First-principles data

1. Ta13Sn3 (No. 38): r2SCAN density of states at the Fermi level with spin-orbit coupling 0.73 per eV per atom